DFT results

Q: What does r²SCAN ΔSCF on r²SCAN+rVV10 geometries give for a C atom (in C6H14O3V; bonded to H, O and 2 C; one of 2 alike) of the adsorbed product of the step O-H* + VO(OiPr)3 → O-VO(OiPr)2* + iPrOH on α-cristobalite SiO2(101) slab with single (Q3) silanols at a coverage of 4.9 nm⁻² (coverage 0.61 per nm²) (remark: not checked against measurements; the product may have lower forms)?
A: The core-level C 1s binding-energy shift (relative to C bonded to H, O and 2 C in gaseous VO(OiPr)3) is 0.23 eV, the initial-state part of the C 1s shift (relative to C bonded to H, O and 2 C in gaseous VO(OiPr)3) is 0.76 eV and the final-state (screening) part of the C 1s shift (relative to C bonded to H, O and 2 C in gaseous VO(OiPr)3) is -0.53 eV.